Simulation summary

[GAM] γ-MoC (P-6m2), P substituting for C, 1 in 18 (remark: doubtful: it includes the strain energy of another functional's geometry): substitutional energy = -0.4 eV
[r²SCAN] RbKPdBr4 (Pmmm), I substitutional on Br (I_Br), sublattice concentration 1/16: substitutional energy = 0.4 eV
[HSE06] Ba2LaTaO6 (R-3), Mg substitutional on Ba (Mg_Ba), sublattice concentration 1/6: substitutional energy = 2.1 eV
[SevenNet-0 (machine-learned potential)] rock-salt NbC (Fm-3m), Fe substituting for Nb, 1 in 27: substitutional energy = 2.7 eV
[PBEsol] ScGaAl (P-6m2), Ta substitutional on Sc (Ta_Sc), sublattice concentration 1/12 (remark: doubtful): substitutional energy = 1.7 eV
[PET-OMat-S (machine-learned potential)] Sr4GaBi (C2/c), Ge substitutional on Bi (Ge_Bi), sublattice concentration 1/4: substitutional energy = 0.8 eV
[HSE06] A15 V3Au (Pm-3n), Ge substitutional on Au (Ge_Au), sublattice concentration 1/8: substitutional energy = -2.2 eV
[HSE06] Pd3Cu7 (P-1), Ni substitutional on Pd (Ni_Pd) (next to 12 Cu), sublattice concentration 1/9 (remark: doubtful: it includes the strain energy of another functional's geometry): substitutional energy = 1.0 eV
[HSE06] V5MoSi2 (P-4m2), Zr substituting for V (site 1 of 2), 1 in 20: substitutional energy = 1.6 eV
[r²SCAN] half-Heusler TiPtGe (F-43m), Sc substitutional on Pt (Sc_Pt), sublattice concentration 1/8: substitutional energy = 5.2 eV
[SevenNet-l3i5 (machine-learned potential)] La2AuGe (P4/mmm), Pt substitutional on Au (Pt_Au), sublattice concentration 1/8: substitutional energy = -0.6 eV
[BEEF-vdW] MgLaYAg (P4mm), Zn substitutional on Mg (Zn_Mg), sublattice concentration 1/8: substitutional energy = -0.5 eV
[SOGGA] Sc4Sb2AsTe (P2/m), W substitutional on Sc (W_Sc) (next to 2 As, 3 Sb and 1 Te), sublattice concentration 1/16 (remark: doubtful: it includes the strain energy of another functional's geometry): substitutional energy = 4.3 eV
[r2SCAN+SOC] Lu3TlC (Pm-3m), Si substitutional on C (Si_C), sublattice concentration 1/8 (remark: doubtful: it includes the strain energy of another functional's geometry): substitutional energy = 2.7 eV
[HSE06] post-titanite CaGe2O5, Cd substitutional on Ca (Cd_Ca), sublattice concentration 1/4: substitutional energy = 4.6 eV
[N12] Sr2LuBiO6 (R-3), W substitutional on Bi (W_Bi), sublattice concentration 1/4: substitutional energy = -4.6 eV
[WC] InAlP2 (Pm), Si substituting for P (site 1 of 6), 1 in 12 (remark: doubtful: it includes the strain energy of another functional's geometry): substitutional energy = 1.9 eV
[MS-PBEl] corundum-type Ti2O3 (R-3c), Cd substituting for Ti, 1 in 16 (remark: doubtful: it includes the strain energy of another functional's geometry): substitutional energy = 4.2 eV
[PBEsol] inverse perovskite Ti3InN, Al substitutional on In (Al_In), sublattice concentration 1/8: substitutional energy = -0.3 eV
[r2SCAN+SOC] Zr4RuAlC2 (P-6m2), N substitutional on C (N_C), sublattice concentration 1/8: substitutional energy = -2.0 eV
[r2SCAN+rVV10] alpha-tellurium(IV) oxide, Cr substitutional on Te (Cr_Te), sublattice concentration 1/8 (remark: doubtful: it includes the strain energy of another functional's geometry): substitutional energy = -1.5 eV
[r²SCAN] InGaAsSb (P2221), Bi substitutional on Sb (Bi_Sb), sublattice concentration 1/8: substitutional energy = 0.5 eV
[LDA] scheelite-type SrMoO4 (I41/a), Sc substituting for Sr, 1 in 4 (remark: doubtful: it includes the strain energy of another functional's geometry): substitutional energy = 0.9 eV
[rVV10] Sb2Se2Te (R3m), Si substitutional on Te (Si_Te), sublattice concentration 1/7: substitutional energy = 1.8 eV